{"compound": "orthorhombic HfAsTe", "space_group": "Immm, #71", "method": "r²SCAN", "reflectivity for light of wavelength 450 nm [%]": 37, "reflectivity for light of wavelength 550 nm [%]": 41, "reflectivity for light of wavelength 633 nm [%]": 41, "reflectivity for light of wavelength 650 nm [%]": 42}
{"compound": "hexagonal CaAl2Ge2", "space_group": "P63/mmc, #194", "method": "r²SCAN", "reflectivity for light of wavelength 450 nm [%]": 51, "reflectivity for light of wavelength 550 nm [%]": 45, "reflectivity for light of wavelength 633 nm [%]": 43, "reflectivity for light of wavelength 650 nm [%]": 42}